crystal, symmetry, functional, result
ScBe2, "Fd-3m, cubic", r²SCAN, volume 12.9 Å³/atom
BaGeB2O6, "I4/m, tetragonal", r2SCAN+rVV10, energy of formation -2.55 eV/atom